At the HSE level, Zn on Ga's site next to a vacancy of O in β-Ga2O3 (C2/m) (charge 0, spin 1/2, on the O site with 3 Ga at a mean 1.91 Å and the Ga site with 6 O at a mean 2.00 Å, about C1 symmetry, nucleus: O with 4 Ga at 1.88 to 2.07 Å, 1.88 Å from the atom with the most spin) (remark: this charge is never the stable one) shows an isotropic part of the ¹⁷O hyperfine tensor of -36.3 MHz, an electron–nuclear dipolar coupling constant T for ¹⁷O (A∥ = A_iso + 2T) of -6.67 MHz, a ¹⁷O quadrupole coupling constant of -2.48 MHz, a quadrupolar asymmetry parameter η_Q of 0.05, a Voronoi spin population of the atom of 0.041 electrons and a s-projected spin magnetization within the atom's PAW sphere of 0.004 electrons.

At the r2SCAN on HSE06 geometries level, a Mn dopant on a Mg site (Mn_Mg) in MgO (charge +2, spin 3/2, about Oh symmetry, nucleus: O with 1 Mn at 1.93 Å and 5 Mg at 2.13 to 2.34 Å, 1.93 Å from the atom with the most spin, mean of 6 alike) (remark: in a test radical the isotropic part was over 25% off the all-electron value) shows an isotropic part of the ¹⁷O hyperfine tensor of -1.89 MHz and an electron–nuclear dipolar coupling constant T for ¹⁷O (A∥ = A_iso + 2T) of 2.94 MHz.

According to DD-PBE0 on HSE06 geometries, an Ir dopant on a Hf site (Ir_Hf) in monoclinic HfO2 (charge 0, spin 1/2, about C1 symmetry, nucleus: O with 1 Ir at 1.94 Å and 2 Hf at 2.06 to 2.16 Å, 1.94 Å from the atom with the most spin) has an isotropic part of the ¹⁷O hyperfine tensor of -6.87 MHz, an electron–nuclear dipolar coupling constant T for ¹⁷O (A∥ = A_iso + 2T) of -13.7 MHz, a ¹⁷O quadrupole coupling constant of -5.56 MHz and a Voronoi spin population of the atom of 0.078 electrons.

According to DD-PBE0 on HSE06 geometries, the Si-H pair (Si_Al–H_i) in θ-Al2O3 (charge +1, spin 1/2, on the Al site with 4 O at a mean 1.77 Å, about C1 symmetry, nucleus: O with 1 H at 1.41 Å and 3 Al at 1.80 to 1.94 Å, 1.41 Å from the atom with the most spin) (remark: this charge is never the stable one) has an isotropic part of the ¹⁷O hyperfine tensor of -155 MHz, an electron–nuclear dipolar coupling constant T for ¹⁷O (A∥ = A_iso + 2T) of -33.0 MHz and a Voronoi spin population of the atom of 0.201 electrons.

According to PBEsol on HSE06 geometries, Hf on Zr's site next to Nb on Zr's site in monoclinic ZrO2 (P21/c) (charge -1, spin 1, about C1 symmetry, nucleus: O with 3 Zr at 2.13 to 2.24 Å and 1 Nb at 2.21 Å, 2.21 Å from the atom with the most spin) has an isotropic part of the ¹⁷O hyperfine tensor of 1.00 MHz, an electron–nuclear dipolar coupling constant T for ¹⁷O (A∥ = A_iso + 2T) of -2.40 MHz, a ¹⁷O quadrupole coupling constant of -1.23 MHz and a Voronoi spin population of the atom of 0.060 electrons.

According to HSE, Al on Hf's site next to W on Hf's site in HfZrO4 (Pc) (polar orthorhombic phase, Hf and Zr in alternate (001) planes, charge -2, spin 3/2, about C1 symmetry, nucleus: O with 2 Zr at 2.01 to 2.14 Å and 1 W at 2.07 Å, 2.07 Å from the atom with the most spin) has an isotropic part of the ¹⁷O hyperfine tensor of -2.66 MHz, an electron–nuclear dipolar coupling constant T for ¹⁷O (A∥ = A_iso + 2T) of 1.94 MHz, a Voronoi spin population of the atom of 0.105 electrons, a s-projected spin magnetization within the atom's PAW sphere of 0.001 electrons and an atomic p spin population ρ_p (PAW sphere) of 0.019 electrons.

At the HSE level, N on O's site next to N on O's site in ZrSiO4 (I41/amd) (charge -1, spin 1/2, about C1 symmetry, nucleus: O with 1 Si at 1.63 Å and 2 Zr at 2.13 to 2.26 Å, 2.81 Å from the atom with the most spin) (remark: this charge is never the stable one) shows an isotropic part of the ¹⁷O hyperfine tensor of -3.44 MHz, an electron–nuclear dipolar coupling constant T for ¹⁷O (A∥ = A_iso + 2T) of -2.75 MHz, a Voronoi spin population of the atom of 0.014 electrons, a s-projected spin magnetization within the atom's PAW sphere of 0.001 electrons and an atomic p spin population ρ_p (PAW sphere) of 0.012 electrons.

According to DD-PBE0 on HSE06 geometries, the Al-Si pair (Al_Ge–Si_Ge) in rutile GeO2 (P42/mnm) (charge 0, spin 1/2, about Cs symmetry, nucleus: O with 1 Si at 1.94 Å, 1 Al at 2.01 Å and 1 Ge at 2.02 Å, with the most spin) has an isotropic part of the ¹⁷O hyperfine tensor of -56.1 MHz, an electron–nuclear dipolar coupling constant T for ¹⁷O (A∥ = A_iso + 2T) of -123 MHz, a ¹⁷O quadrupole coupling constant of -11.4 MHz and a Voronoi spin population of the atom of 0.802 electrons.

According to PBEsol on HSE06 geometries, the La-H pair (La_Hf–H_i) in HfSiO4 (I41/amd) (charge -1, spin 1/2, about C1 symmetry, nucleus: O with 1 Si at 1.61 Å, 1 Hf at 2.11 Å and 1 La at 2.34 Å, 2.0 Å from the atom with the most spin) (remark: this charge is never the stable one) has an isotropic part of the ¹⁷O hyperfine tensor of -51.3 MHz, an electron–nuclear dipolar coupling constant T for ¹⁷O (A∥ = A_iso + 2T) of -12.1 MHz, a ¹⁷O quadrupole coupling constant of -2.86 MHz and a Voronoi spin population of the atom of 0.073 electrons.

At the PBEsol on HSE06 geometries level, a Tc dopant on a Ti site (Tc_Ti) in rutile TiO2 (P42/mnm) (charge +1, spin 1, about C2 symmetry, nucleus: O with 2 Ti at 1.94 Å and 1 Tc at 2.04 Å, 2.04 Å from the atom with the most spin) shows an isotropic part of the ¹⁷O hyperfine tensor of 1.47 MHz, an electron–nuclear dipolar coupling constant T for ¹⁷O (A∥ = A_iso + 2T) of -1.63 MHz, a ¹⁷O quadrupole coupling constant of -2.31 MHz and a Voronoi spin population of the atom of 0.026 electrons.

According to PBEsol on HSE06 geometries, the Hf-Hf pair (Hf_Si–Hf_Si) in α-quartz SiO2 (charge +1, spin 1/2, about C1 symmetry, nucleus: O with 2 Hf at 2.08 to 2.14 Å, with the most spin) has an isotropic part of the ¹⁷O hyperfine tensor of -22.0 MHz, an electron–nuclear dipolar coupling constant T for ¹⁷O (A∥ = A_iso + 2T) of -101 MHz, a ¹⁷O quadrupole coupling constant of -11.3 MHz and a Voronoi spin population of the atom of 0.699 electrons.

At the r2SCAN on HSE06 geometries level, Ca on Y's site next to Ca on Y's site in cubic Y2O3 (Ia-3) (charge -1, spin 1/2, on the Y site with 6 O at a mean 2.28 Å and the Y site with 6 O at a mean 2.28 Å, about C1 symmetry, nucleus: O with 3 Y at 2.24 to 2.27 Å and 1 Ca at 2.38 Å, 2.98 Å from the atom with the most spin) (remark: this charge is never the stable one; in a test radical the isotropic part was over 25% off the all-electron value) shows an isotropic part of the ¹⁷O hyperfine tensor of -7.70 MHz and an electron–nuclear dipolar coupling constant T for ¹⁷O (A∥ = A_iso + 2T) of -8.89 MHz.